Formula	Space group	System	Theory	Remark	Result
GaIn₂P₃	Cm	neutral V_P (site 1 of 6), 36-atom simulation cell, with respect to the elemental phases	HSE06	doubtful: it includes the strain energy of another functional's geometry	defect formation energy 3.4 eV
CaIn2Ge2	P-3m1	-	PET-OMat-S (machine-learned potential)	-	Hill-averaged shear modulus G_H 19.70 GPa; E_VRH 50.46 GPa; elastic constant C11 73.50 GPa; elastic constant C12 24.87 GPa; elastic constant C13 23.18 GPa; elastic constant C33 58.06 GPa
WSeS	Cm	-	MACE-MPA-0+D3(BJ) (machine-learned potential)	-	formation energy -0.8 eV per atom
calcite-type BInO₃	-	-	MACE-MPA-0 (machine-learned potential)	-	formation energy -2.2 eV per atom
Ca₄Cu	P-1	-	r2SCAN	-	electronic density of states near the Fermi level (within about 0.4 eV) 0.897 states/eV per atom
V2HfTa2C5	R3m	neutral Hf vacancy, 40-atom cell	r2SCAN	-	electronic density of states near the Fermi level (within about 0.4 eV) 0.316 states/eV per atom
Pt₃Rh₂(001) surface	I4/mmm	d_slab = 9.7 Å	HSE03	-	calculated electronic band gap 0.0 eV
Sc₃Te₄	C2/m	-	PBEsol	-	elastic Debye temperature θ_D 250.3 K
In₂O₆SnSr	R-3	-	MACE-MPA-0 (machine-learned potential)	without LO-TO splitting	maximum zone-center phonon frequency (no LO-TO splitting) 537 cm⁻¹
plattnerite (O₂Pb)	-	(001) slab, d_slab = 5.1 Å	PBEsol	-	electron affinity χ 6.1 eV
VNbO4	C2/m	(001) surface, 12.5 Å film	AM05	-	magnetic moment 0.3 μB per atom
Al₃IrRu₂Sc₃	P-62m	-	HISS	-	electronic density of states near the Fermi level (within about 0.4 eV) 0.487 states/eV per atom
Hf₃S₅Se₅Ta₂	P3m1	I_S (site 1 of 5), 1 out of 15	LDA	doubtful: it includes the strain energy of another functional's geometry	substitutional energy 0.3 eV
Ir₅V₄W	P4/mmm	-	PET-OMat-S (machine-learned potential)	-	Hill-averaged shear modulus G_H 132.5 GPa; E_VRH 341.2 GPa; elastic constant C11 493.9 GPa; elastic constant C12 108.7 GPa; elastic constant C13 199.2 GPa; elastic constant C33 407.3 GPa
WMo2Ge4Si2	Fmm2	-	r2SCAN	-	average volume per atom 14 A^3/atom
CaCo4P2	P42/mnm	neutral Co vacancy, 28-atom cell	HSE06	-	spin polarisation in the vicinity of the Fermi level 32.83 %; maximum spin magnetic moment on a single atom 1.951 Bohr magnetons
GaLa₂Ni₂(010) surface	C2/c	d_slab = 5.5 Å	PBEsol	-	WF 2.7 eV
Al₃RuTi₂	P6₃/mmc	-	r2SCAN	-	average volume per atom 15 A^3/atom
PtTa₄	P-1	-	rVV10	-	electronic density of states near the Fermi level (within about 0.4 eV) 0.776 states/eV per atom
Ba₂Se₃(010) surface	Cmc2₁	d_slab = 8.8 Å	PBEsol	-	E_surf 0.3 J m-2
GaNY₃	Pm-3m	neutral V_Y, 40-atom simulation cell	PBEsol	-	electronic density of states near the Fermi level (within about 0.4 eV) 0.374 states/eV per atom
Co₃GaHf₃	Cmcm	neutral V_Hf (6-fold site), 42-atom simulation cell	vdW-DF2	-	electronic density of states near the Fermi level (within about 0.4 eV) 0.834 states/eV per atom
HfSiW	Pnma	Ni_Si, 1 out of 8	HSE06	-	electronic density of states near the Fermi level (within about 0.4 eV) 0.257 states/eV per atom
CaP₄Y₂Zr	P2/m	Nb_Zr, 1 out of 4	PET-OMat-S (machine-learned potential)	-	substitutional energy 1.7 eV
MgS₅SeZn₅	P3m1	neutral V_S (site 1 of 5), 36-atom simulation cell	r2SCAN+D3(BJ)-ATM	-	calculated largest energy gap near the Fermi level 2.360 eV; calculated energy separation between the highest filled and lowest empty states 2.360 eV
ordered Mg₀.₅Zn₁.₅LaIn₂	C222	Ag_In (site 2 of 3), 1 out of 12	r2SCAN	-	substitutional energy 0.4 eV
ordered Sn₀.₅Ge₀.₅Te₀.₅S₁.₅	P1	-	PBEsol+D3	doubtful: it relaxed to a cell whose proportions differ from the given one's by over 8%	calculated electronic band gap 0.7 eV
ordered PbSe₀.₅Te₀.₅	P2/m	S_Se (site 2 of 2), 1 out of 6	r2SCAN	-	calculated energy separation between the highest filled and lowest empty states 0.866 eV
barite-type BF₄K(100) surface	-	d_slab = 13.0 Å	r2SCAN+rVV10	-	E_surf 0.4 J m-2
ordered SrHf₀.₅Zr₀.₅O₃	I4/m	-	PBEsol	doubtful: the cell and its end members may not have kept one structure	alloy formation enthalpy from the I4/mcm parent compounds SrHfO₃ and SrZrO₃ 0.159 meV atom⁻¹
Pt₂Ru₅	Immm	-	PET-MAD-S 1.6 (machine-learned potential)	without LO-TO splitting	maximum zone-center phonon frequency (no LO-TO splitting) 208 cm⁻¹
RuV₁₅	Pm-3m	neutral v_V (site 1 of 4), 32-atom simulation cell	r2SCAN	-	average outward breathing displacement of the defect's nearest neighbours -0.177 angstrom; max. displacement of host atoms 0.177 angstrom